Task: estimate the DFT (r2SCAN) result for MgRhIn in P4_2/mmc.
Answer: nearest neighbours (Mg–Rh) 2.70 Å and nearest neighbours (Rh–In) 2.70 Å

Q: What does r2SCAN+rVV10 give for CaLa2Se4 in P2/m?
A: The elastic constant (C11) is 86.8 GPa, the elastic constant (C12) is 23.8 GPa, the elastic constant (C13) is 28.3 GPa, the elastic constant (C22) is 86.3 GPa, the elastic constant (C23) is 24.3 GPa and the elastic constant (C33) is 53.8 GPa.

Task: estimate the r2SCAN + spin-orbit coupling result for SnSbAsSe in R3m.
Answer: valence spin splitting 20 meV, valence spin splitting coefficient α 0.19 eV Å and conduction spin splitting 61 meV

Q: What does DFT (r2SCAN) give for MoFe2Rh5 in I4/mmm?
A: The unscreened plasma energy of free electrons is 3.55 eV, the least unscreened plasma energy over polarisations is 2.15 eV, the lowest plasmon is 9.21 eV, the plasmonic quality −ε1/ε2 at 633 nm is 0.24, the sunlight absorbed by an opaque piece is 28 % and the daylight through a 10 nm film is 7 %.

Task: estimate the DFT (r2SCAN) result for Mg3Ni4Sn2 in P-3m1.
Answer: states at Fermi level with spin-orbit coupling 0.42 per eV per atom

Q: What does DFT (r2SCAN) give for Ti2Pd2Sn in R-3m?
A: The elastic constant (C11) is 237 GPa, the elastic constant (C12) is 116 GPa, the elastic constant (C13) is 91.6 GPa, the elastic constant (C33) is 244 GPa, the elastic constant (C44) is 41.5 GPa and the elastic constant (C14) is -43.4 GPa.

Q: What does DFT (r2SCAN) give for Pb3Si2B6O16 in P-1?
A: The field gradient Vzz (Si) is -1.34 ×10²¹ V/m² and the field gradient's asymmetry (Si) is 0.94.

Task: estimate the r2SCAN+U result for Zn2MnTeO6 in C2/c.
Answer: largest spin moment within a sphere 4.20 μB

Task: estimate the DFT (r2SCAN) result for Ge14Si15P3 in P1.
Answer: plasma frequency 1.59 eV, rms Fermi velocity 3.35 ×10⁵ m/s, resistivity times mean free path 69.2 ×10⁻¹⁶ Ω m², lowest plasma frequency 1.20 eV, highest plasma frequency 1.89 eV and resistivity times mean free path along best axis 51.0 ×10⁻¹⁶ Ω m²

Q: What does DFT (r2SCAN) give for Mg2Pd3Zn2 in Cmmm?
A: The interband ε2 (0.5 eV) is 74, the interband ε2 (0.75 eV) is 45, the interband ε2 (1 eV) is 24, the interband ε2 (1.25 eV) is 16, the interband ε2 (1.5 eV) is 13 and the interband ε2 (2 eV) is 9.9.

Task: estimate the r2SCAN+rVV10 result for Nb2Sb2S7 in Imm2.
Answer: electron density of states mass 0.97 m_e, effective density of conduction states at 300 K 2.4e+19 per cm³, distance to the next conduction band 0.83 eV, hole mass 3.3 m_e, hole density of states mass 6.1 m_e and effective density of valence states at 300 K 3.8e+20 per cm³

Q: What does r2SCAN+rVV10 give for KMgScTe3 in P2_1/m?
A: The electrons per atom (filled shells, K 3p) is 6.0, the band centre from the valence band top (filled shells, K 3p) is -14.03 eV, the electrons per atom (filled shells, Sc 3d) is 1.6, the band centre from the valence band top (filled shells, Sc 3d) is -1.88 eV, the electrons per atom (filled shells, Te 5s) is 1.8 and the band centre from the valence band top (filled shells, Te 5s) is -10.42 eV.